First-principles data

## diamond cubic elemental silicon, complex of N at an interstitial site and substitutional As (N_i–As_Si), charge +1, spin 1/2, about C1 symmetry, nucleus: Si with 1 N at 1.74 Å, 2 Si at 2.33 to 2.46 Å and 1 As at 2.40 Å, 2.98 Å from the atom with the most spin
DD-PBE0 on HSE06 geometries results
remark: this charge is never the stable one; the isotropic part lacks core polarization
A_iso(²⁹Si): -82.0 MHz
²⁹Si anisotropic hyperfine parameter b (with A∥ = a + 2b): -1.07 MHz